nickel bromide in #136 by vdW-DF-C09 (remark: doubtful) => computed band gap 0.00 eV; vs experimental value: NiBr2 (phase not stated): band gap 3.5 eV (charge-transfer gap)
SnPBr in #156, lattice fixed to that of SnAsBr by HSE06 => computed band gap 1.30 eV
cubic strontium fluoride in #225, at a pressure of 4 GPa by GW (G0W0 from PBE) => computed band gap 10.22 eV
germanium disulfide in #137, biaxial ε_∥ = -4.5%, (001) plane by HSE06@PBE => computed band gap 2.46 eV; vs experimental value: unstrained GeS2 (amorphous): optical gap 3.15 eV
Ru2Cl3Br3 in #38, biaxial ε_∥ = +2.4%, (001) plane by rVV10 => computed band gap 0.00 eV
PbAs2O6 in #162, at a pressure of 2.5 GPa by PBEsol => computed band gap 2.31 eV
Sn3Se5S, isolated sheet, +2% equibiaxial in-plane strain by HSE06@PBE => computed band gap 1.60 eV
sodium germanate in #36, biaxial ε_∥ = +2.25%, (001) plane by PBE => computed band gap 2.76 eV
w-boron nitride, biaxial ε_∥ = -1.6%, (11-20) plane by HSE06@PBE => computed band gap 6.50 eV; vs experimental value: unstrained BN (hexagonal, P63/mmc): band gap 6.4 eV (approximate)
In2Ga2SSe3 in P3m1, -1% biaxial strain in the (0001) plane by HSE06@PBE => computed band gap 1.53 eV
rutile germanium dioxide in #136, at a pressure of 4.5 GPa by GLLB-SC => computed band gap 3.18 eV; vs experimental value: GeO2 (rutile, P42/mnm) at ambient pressure: band gap 4.68 eV
NiTi2S2Se2 in Cm, -1% uniaxial strain along [100] by PBE => computed band gap 0.00 eV
CdHg2S3 in #156 by mBJ => computed band gap 1.12 eV
Pb2SnS2Te in Immm, -4.5% biaxial strain in the (001) plane by PBEsol => computed band gap 0.00 eV
ZrNbB4 in #191 by PBEsol => computed band gap 0.00 eV
beta-tridymite silica in #194, +1.6% axial strain in the [0001] direction by HSE06@PBE => computed band gap 7.08 eV; vs experimental value: unstrained SiO2 (phase not stated): band gap 9.0 eV (indirect)